Simulation summary

Calculations on the Zn_Ga–Mg_Ga complex in gallium nitride (GaN) (μ_tot(q = -1) = 1 μB, μ_tot(q = -2) = 0 μB) with HISS (remark: the pair isn't bound at some charges; such values missed their lab check) yield a Franck–Condon energy EFC in final charge state -1, from the ground-state geometry of initial charge state -2 of 0.61 eV, a Huang–Rhys factor on the q = -1 potential energy surface, starting from the q = -2 structure of 16, an effective phonon energy ħΩ in charge state -1, along the -1/-2 configuration coordinate of 33 meV, a Franck–Condon energy EFC in final charge state -2, from the ground-state geometry of initial charge state -1 of 0.77 eV, a Huang–Rhys factor on the q = -2 potential energy surface, starting from the q = -1 structure of 17 and an effective phonon energy ħΩ in charge state -2, along the -1/-2 configuration coordinate of 40 meV.
With DFT (r2SCAN), we obtain for vacancy-mediated migration of Fe in titanium disilicide (TiSi₂) (#63) (substituting for Ti, with an Ti vacancy partner, cell setting a < c < b) a Bader atomic charge of iron in the transition-state configuration of -0.38 e, a magnetic moment of Fe at the transition state of 1.44 Bohr magnetons, a transition-state relaxation volume of 7.5 Å3, a shortest Fe-Si interatomic distance at the saddle point of 2.18 Å and a shortest Fe-Ti interatomic distance at the saddle point of 2.81 Å.
With r²SCAN+rVV10 on rev-vdW-DF2 geometries, we obtain for an ordered monolayer of the carboxylic acid C7H5F9O2 (R-COOH → RCOO* + H*, R = 1H,1H,2H,2H-perfluorohexyl, H* on a surface anion) on bare rutile TiO2(110) (3.49 molecules per nm², 2 per cell) (remark: not checked against measurements; sensitive to the slab's thickness; protons moved, so the layer isn't quite the equation's product) an average reaction energy per adsorbate (uncoated surface and gas as reference, negative = favourable) of -2.21 eV.
With DFT (r2SCAN), we obtain for an O atom (bonded to 2 In and 1 Zn; to 2 In and 2 Zn without the defect; 2.82 Å from the defect) at an O vacancy (charge +2; the missing O was bonded to 1 In and 2 Zn; nearest metals In at 2.2 Å, Zn at 2.7 Å, Zn at 2.8 Å, Zn at 2.8 Å and Zn at 3.0 Å) in amorphous In-Ga-Zn oxide (In:Ga:Zn = 5:1:6) (remark: not checked against measurements; a learned potential made the glass; includes a lasting rearrangement of the glass; without the cell's charged background, about 0.2 eV higher per unit of positive charge; with the core hole its sign may differ) an O 1s binding energy shift without final-state effects, relative to the O average in the defect-free film of -0.25 eV and an initial-state O 1s core-level binding energy shift relative to the same atom in the defect-free structure of -0.05 eV.
With transition-state theory on HSE06-D3(BJ)//r²SCAN+rVV10, we obtain for the etch step (*O)2SiF2 + CF3(g) → (*O)SiF2(CF3) + *O• (CF3• breaking the Si-O back bond, from the Si side) on a-SiO₂ with 4.1 F atoms/nm² (site starting with two Si–F bonds (1.56, 1.58 Å) and two Si–O bonds (1.60, 1.61 Å) on one Si, rupture of the 1.61 Å bond, 1.45 nm² per cell) (remark: this method missed its lab check on barriers; a lower path may exist; one patch of a glass that a learned potential made; one site of one small amorphous model; semilocal DFT tends to lower or remove radicals' barriers; the surface is metastable, as it has a lower form) a decadic logarithm of the barrier-crossing rate constant in s⁻¹ from the adsorbed state at 25 °C of -37.2 and a decadic logarithm of the barrier-crossing rate constant in s⁻¹ from the adsorbed state at 250 °C of -16.1.
Calculations on the recoil ejection of F from the surface of (111) face of silicon with every top atom singly terminated by hydrogen and a subsequent HF loading of 2.6 nm⁻² (kick along the outward normal to the F atom, which has 1 F-Si bond to the surface and is outermost, 1.15 nm² cell at 0 K, one trajectory after a recoil of 4.881 eV, the departing fragment being the kicked atoms with any ligands that hung on them, less any that have broken away) with r²SCAN molecular dynamics yield a rise of the leaving fragment at t = 7.88 fs of 0.54 Å, a rise of the leaving fragment at t = 16.75 fs of 1.03 Å, a rise of the leaving fragment at t = 33.25 fs of 1.52 Å, a rise of the leaving fragment at t = 55.75 fs of 2.02 Å and a rise of the leaving fragment at t = 142.75 fs of 2.50 Å.
With hybrid DFT (HSE06), we obtain for the Zn_In–C_O complex in c-indium oxide (global-minimum configuration found for each charge state) (remark: not checked against measurements) a defect relaxation volume in charge state +3 at EF = E_VBM of 12.6 Å3, a relaxation volume in charge state +3 with the Fermi level at the conduction band minimum of 30.4 Å3, a lowest (most negative or least positive) strain derivative of the formation energy among defect orientations, (001) biaxial tension, charge state +3, Fermi level at the valence band maximum of -194 meV/%, a max. slope of formation energy vs. (001) biaxial tensile strain across orientational variants of the defect, q = +3, EF = VBM of -32 meV/%, a strain derivative of the defect formation energy for uniaxial stress along [110] (tensile strain positive), charge state +3, EF at the VBM, minimum over defect orientations of -93 meV/% and a formation energy change per unit tensile strain under [110] uniaxial stress, highest value over orientations, q = +3, EF at the valence band maximum of 8 meV/%.
With rev-vdW-DF2, we obtain for cyclo[C(CH2)CHCHCHCH] adsorbed on Ir(211) precovered with 3.7 O per nm² (1.09 nm² cell) a net atoms-in-molecules (AIM) charge of the adsorbate of -0.02 e, a work-function difference between the surface with and without the adsorbate of -1.01 eV and a highest harmonic vibrational frequency of the adsorbate of 3129 cm-1.